First-principles data

Calculations on CaCoC [P21/c] with DFT (r2SCAN) yield a states at the Fermi level of 0.14 per eV per atom.
Calculations on RbMgInP2 [C2/m] with r2SCAN+rVV10 yield a formation energy of -0.6 eV/atom.
Calculations on manganese tris(metaphosphate) [#9] with r2SCAN+U yield an elastic constant (C44) of 22.0 GPa, an elastic constant (C55) of 41.9 GPa, an elastic constant (C66) of 33.8 GPa, an elastic constant (C15) of -18.7 GPa, an elastic constant (C25) of 0.5 GPa and an elastic constant (C35) of -3.5 GPa.
Calculations on Ag5Au2Zn5 [C2/m] with DFT (r2SCAN) yield a mean Bader basin volume (Ag) of 17.1 Å³, a mean Bader basin volume (Au) of 20.4 Å³ and a mean Bader basin volume (Zn) of 13.0 Å³.